Computed values

pyrite-type RuTe2 by DFT (r2SCAN) -> isochoric specific heat at 298 K 0.199 J/(g K)
GaRhSe3 [Pnma, orthorhombic] by r2SCAN+rVV10 -> isochoric specific heat at 298 K 0.284 J/(g K)
FeNbO4 [C2/m, monoclinic] by r2SCAN+U -> isochoric specific heat at 298 K 0.531 J/(g K)
MgCoSiO4 [Pnma, orthorhombic] by r2SCAN+U -> isochoric specific heat at 298 K 0.689 J/(g K)
cubic perovskite RbMgF3 [Pm-3m] by DFT (r2SCAN) -> isochoric specific heat at 298 K 0.652 J/(g K)
Tl3NbSe4 [I-43m, cubic] by r2SCAN+rVV10 -> isochoric specific heat at 298 K 0.189 J/(g K)
InBS2 [R-3m, rhombohedral] by DFT (r2SCAN) -> isochoric specific heat at 298 K 0.423 J/(g K)
CoC2O4·2H2O [C2/c] by r2SCAN+U+rVV10 -> isochoric specific heat at 298 K 0.923 J/(g K)
CsFeS2 [Immm, orthorhombic] by r2SCAN+rVV10 -> isochoric specific heat at 298 K 0.362 J/(g K)
In3ZrF7 [P1] by r2SCAN+rVV10 -> isochoric specific heat at 298 K 0.437 J/(g K)
dolomite-type MgSn(BO3)2 by DFT (r2SCAN) -> isochoric specific heat at 298 K 0.582 J/(g K)
huntite-type GdAl3(BO3)4 by DFT (r2SCAN) -> isochoric specific heat at 298 K 0.615 J/(g K)
CsGdCdSe3 [Cmcm] by r2SCAN+rVV10 -> isochoric specific heat at 298 K 0.227 J/(g K)
CsKNa2Li12Si4O16 [I4/m, tetragonal] by DFT (r2SCAN) -> isochoric specific heat at 298 K 0.945 J/(g K)
brushite (CaHPO4·2H2O) by r2SCAN+rVV10 -> isochoric specific heat at 298 K 1.00 J/(g K)
SrGa2SnO6 [R-3, rhombohedral] by DFT (r2SCAN) -> isochoric specific heat at 298 K 0.434 J/(g K)